DFT results

Crystal	Symmetry	Theory	Optical reflectivity R at 450 nm [%]	Optical reflectivity R at 550 nm [%]	Optical reflectivity R at 633 nm [%]	Optical reflectivity R at 650 nm [%]
Zr4Ag5	I4/mmm, No. 139	r²SCAN	58	59	57	57